| formula | system | method | remark | result |
|---|---|---|---|---|
| amorphous oxide with a metal composition of In:Ga:Zn = 5:1:6 | Zn atom (with a share of the trapped electrons; neighbours O at 1.93, 2.00 and 2.07 Å; nearest metal In at 2.54 Å; 1.54 Å from the defect) at an O vacancy (charge 0; the missing O was bonded to 1 In and 3 Zn; nearest metals In at 1.5 Å, Zn at 1.5 Å, Zn at 2.4 Å, Zn at 2.9 Å and In at 3.5 Å) | HSE06 ΔSCF on r²SCAN geometries | not checked against measurements; a learned potential made the glass; it may ionize in a larger cell | XPS chemical shift ΔEb of the Zn 2p level relative to its mean in the defect-free film -0.28 eV |
| P42/nmc tetragonal HfO2 containing 9.38% cerium on the metal sites | fully relaxed Hf29Ce3O64 supercell, one special quasi-random structure | PBEsol | the same calculation in r2SCAN+rVV10 missed its lab check; functionals disagree widely | εr^S (static, mean) 64.7; smallest principal static relative permittivity, strain-clamped 21.2; intermediate principal value of the clamped static dielectric tensor 77.9; maximum principal static dielectric constant, strain-clamped 94.9 |
| Cl at the Σ13 (510)[001] symmetric tilt grain boundary in bcc Mo | most stable site, one solute atom per 0.76 nm² | r²SCAN | - | d_min(Cl-Mo) at the Cl solute 2.33 Å; net Bader charge of the Cl solute -0.80 e; Voronoi volume of the Cl solute 17.4 Å³ |
| a-InGaO (In:Ga = 1:1) | In atom (bonded to 5 O; 3.50 Å from the defect) at interstitial H (charge -1; as a hydroxyl; nearest metals Ga at 2.5 Å, In at 2.6 Å, Ga at 2.8 Å, In at 3.2 Å and In at 3.3 Å) | r²SCAN | not checked against measurements; a learned potential made the glass; metals trap two of the electrons, and in HSE06 such forms are almost never as stable as charge +1; without the cell's charged background, about 0.2 eV higher per unit of positive charge; with the core hole its sign may differ | initial-state In 1s binding energy relative to the average for indium in the defect-free film -0.26 eV; initial-state In 1s core-level shift (CLS) from the same atom's binding energy in the pristine structure -0.04 eV |
| O interstitial in a TiN(001)/amorphous Ta2O5/TiN(001) stack with 5.2 additional O per nm² | interface #1, 1.8 Å from the electrode's outermost atomic layer, 8.6×10¹³/cm² | r²SCAN | one site in one model; includes a wider rearrangement of the stack; only its sign was checked against measurements | change in electron barrier height, ΔΦB,n (positive = higher EWF) 0.11 eV |
| process PtH(g) + e⁻ → Pt⁺(g) + H(g) + 2e⁻ | - | r²SCAN-D4//ωB97X-D3(BJ) | not checked against measurements | thermodynamic threshold energy at 0 K 12.72 eV |
| 4-atom Al cluster on the bare, p(2×2)-reconstructed Ge(100) surface with buckled dimers | unreacted with the surface | PBEsol | the same calculation in r2SCAN+rVV10 missed its lab check; an atom lies within the surface | energy of the heaped or upright form less the flat-lying form 0.98 eV |
| c-Si | substitutional tellurium dopant (Te_Si), total spin moment of 1 μB in the +1 charge state and 0 μB in the 0 charge state | r²SCAN | such values missed their lab check | E_rel (q = +1, from the q = 0 geometry) 0.01 eV; Huang–Rhys factor in charge state +1, starting from the geometry of charge state 0 0.34; effective vibrational energy ħΩ of the charge +1 state along the +1/0 configuration coordinate 36 meV; E_rel (q = 0, from the q = +1 geometry) 0.01 eV; Huang–Rhys factor in charge state 0, starting from the geometry of charge state +1 0.33; effective vibrational energy ħΩ of the charge 0 state along the +1/0 configuration coordinate 35 meV |
| Hf2Si2O5N2 (amorphous) | reaction Si-N + H2O → Si-OH + H-N of one molecule with one Si-N bond, at one 1.7 Å bond picked as typical, with the attacked Si bonded to 2 O and 2 N, and the leaving N to 3 Si at angles of 122° and 123° to the bond, with the molecule beside it, before it reacts | r²SCAN+rVV10 | a learned potential made the glass; other bonds change too | distance of the departing nitrogen atom from the attacked silicon atom 1.70 Å; Si–O distance (attacked atom to the molecule's O) 4.85 Å; separation of the migrating hydrogen from the molecule-derived oxygen 0.97 Å; distance d(N–H) between the leaving and transferred atoms 4.87 Å |
| tetragonal perovskite TiBaO3 | silicon substitutional on titanium (Si_Ti) | DD-RSH-CAM | the perfect host is probably unstable at 0 K | nearest-neighbour Si–O distance, charge state +2 1.64 Å; silicon displacement from the lattice site in the +2 charge state 0.52 Å; nearest-neighbour Si–O distance, charge state 0 1.63 Å; silicon displacement from the lattice site in the 0 charge state 0.50 Å |
| H atom loss from gaseous ReO3H to form ReO3 | - | B2GP-PLYP-D3(BJ)//ωB97X-D3(BJ) | not checked against measurements | BDE(0 K) 3.48 eV |
| gas-phase reaction ScCl3 + CH3OH → Sc(CH3O)Cl2 + HCl | - | PW6B95-D3(BJ)//ωB97X-D3(BJ) | the same calculation in ωB97M-V missed its lab check on transition metals' reaction enthalpies | enthalpy of reaction at 298 K 10.8 kJ/mol |
| wurtzite GaN with 16.7% Sc on the cation sublattice | (0001) film, -2% biaxial strain, one Ga40Sc8N48 SQS | r²SCAN+rVV10 | - | mean in-plane Born effective charge of Ga (plane normal to c) 2.64 e; average Born effective charge of Ga along the c axis 2.78 e; mean in-plane Born effective charge of Sc (plane normal to c) 3.05 e; average Born effective charge of Sc along the c axis 3.20 e; mean in-plane Born effective charge of N (plane normal to c) -2.71 e; average Born effective charge of N along the c axis -2.85 e |
| gas-phase reaction Zr(MeCp)F3 → Zr(MeCp)F2 + F | - | PBE0-D3(BJ) | - | Zr-F bond length to the leaving ligand in the reactant 1.914 Å; Σ(Wiberg-Mayer bond orders) to the leaving ligand 0.81; reciprocal of the compliance constant of the bond that breaks 364 N/m; Bader charge of the leaving ligand in the reactant -0.71 e; vertical electronic dissociation energy (unrelaxed fragments) 654 kJ/mol |
| gaseous Se(iBu)2 | - | PBE0-D3(BJ) | - | Se-C bond distance, center to ligand 1.951 Å; intrinsic atomic orbital (IAO) charge of the central Se atom 0.12 e; net Bader charge on the Se center 0.14 e |
| vacuum-separated ZrO2 (010) slab containing 6 cation planes and constructed from the non-centrosymmetric orthorhombic structure (space group Pca2_1) | bulk P along [001], HCl surface density of 2 per 27 Å² on each of the two faces | HSE06 on r²SCAN+rVV10 geometries | this method missed its lab check; sensitive to the arrangement of H; the k-mesh can miss a band edge | ionisation energy from the bulk band edge (mean of both faces) 9.53 eV |
| amorphous SiO2 with 4.1 OH per nm² | surface O atom (bonded to Si, and to C of the adsorbate; 2.2 Å below the adsorbate-free surface's top heavy atom) beside reacted benzaldehyde (inserted into a surface Si-O bond), coverage 0.69 per nm² | r²SCAN+rVV10 | one small patch, and a learned potential made the glass; the surface is metastable, as it has a lower form; other products may be lower | d_O-Si 1.63 Å; interatomic distance of the O-C bond (substrate to adsorbate) 1.40 Å |
| otherwise H-covered Si(001)-2×1 | reaction SiH3CH3(g) → SiH3* + CH3* (dissociative adsorption; SiH3 goes to the Ge atom and CH3 to the Si atom) at neighbouring atoms of two dimers in one row (bare Si and bare Ge), 2.36 nm² cell | transition-state theory on r²SCAN+rVV10 | this method missed its lab check on barriers | log10 of the reaction rate per free site in s⁻¹ from the gas at 1 Torr and 400 °C -3.3; log10 of the reaction rate per free site in s⁻¹ from the gas at 1 Torr and 600 °C -2.1; log10 of the reaction rate per free site in s⁻¹ from the gas at 1 Torr and 800 °C -1.3; log10 of the reaction rate per free site in s⁻¹ from the gas at 1 Torr and 1000 °C -0.8; log10 k (s⁻¹) for barrier crossing from the adsorbed state, 400 °C 4.0; log10 k (s⁻¹) for barrier crossing from the adsorbed state, 600 °C 5.9 |
| amorphous SiOCN with 11 at.% H (Si40O40N18C10H14 model) | one H2 molecule, bottleneck of a single cell, ring of 9 Si + 6 N + 3 O, center 1.67 Å from nearest unperturbed host atom, min. contact H–H 1.83 Å | rev-vdW-DF2 on r²SCAN+rVV10 geometries | not checked against measurements; the glass is a bond-switching model | ETS − E_gas for permeation (TS: highest point of the easiest path through the glass, gas: free-gas reference state) 0.29 eV; diffusion barrier (highest point on the lowest-barrier path through the glass, relative to the lowest-energy site) 0.45 eV |
| benzene adsorbed on amorphous Si3N4 with 4.3 NH2 and 4.3 NH per nm² | molecular adsorption, coverage 0.86 nm⁻² | r²SCAN+rVV10 | one small patch, and a learned potential made the glass; the surface is metastable, as it has a lower form | net charge of the adsorbed species by Bader partitioning -0.01 e; vacuum energy level shift on adsorption 0.08 eV |
| amorphous Si2N2O (1.7 NH2/nm², 3.4 OH/nm², 3.4 NH/nm²) | reaction O-H* + SiH3Me → O-SiH2Me* + H2 (SiH3Me = methylsilane), 1.18 nm² supercell | optB88-vdW//r²SCAN+rVV10 | not checked against measurements; its edge-sharing tetrahedra may be unusually reactive; one patch of a glass that a learned potential made; the slab has a lower form | energy of the separated products relative to the separated reactants -1.22 eV |
| wet chemical oxidation of the Ga-As bond in GaAs (cluster model Ga(OH)2(H2O)-AsH2) by aqueous H2O2 | etchant conc. 1 M, multistep oxidation, 0 extra explicit H2O | r²SCAN-D4/SMD//B3LYP-D4 | this method missed its lab check; B3LYP-D4 and ωB97M-V disagree, so the saddle may be misplaced; the metal has fewer neighbors than in many solids, so may react far more easily than its film; the metal may hold too few waters; ωB97M-V's barriers on metals are below measured ones | effective activation Gibbs energy at 25 °C (maximum rise above the lowest preceding minimum, reactants included) 65.5 kJ/mol; log10 of the Eyring rate constant per bond (s⁻¹) at 25 °C and 1 M etchant 1.3 |
| the gas-phase ion-pair formation e⁻ + CoCp2 → CoCp⁺ + Cp⁻ + e⁻ | - | PBE0-D3(BJ)//ωB97X-D3(BJ) | not checked against measurements; a ground state's spin is unsure | thermodynamic threshold energy at 0 K 8.43 eV |
| OSG (SiCOH) with one methyl group per Si atom (modeled as Si22C22O33H66) | reaction Si-O + NH3 → Si-NH2 + H-O of one molecule with one Si-O bond, mean of representative bonds, n = 3 | r²SCAN+rVV10 | barely checked against measurements; the glass is a bond-switching model; probably about 0.2 eV too low, to judge by coupled cluster on molecules | energy of the activated complex relative to the free gas and the bare glass 1.52 eV; Ea (from the molecule's lowest state next to the bond) 1.66 eV |